DFT results

| formula | symmetry | case | functional | remark | IP [eV] |
|---|---|---|---|---|---|
| BrIPb | R3m | sheet, 2 layers | rev-vdW-DF2 | doubtful | 7.0 |
| ordered In$_{0.5}$Ga$_{0.5}$S | - | sheet | DFT (PBE) | doubtful | 6.2 |
| MgZnO2 | Pmn21 | (100) surface, 4.9 Å film | HSE06@PBE | - | 7.1 |
| ordered Sn$_{0.5}$Si$_{0.5}$O$_{2}$ (100) | P$\bar{4}$2$_{1}$m | 9.1 Å film | RPBE | - | 7.1 |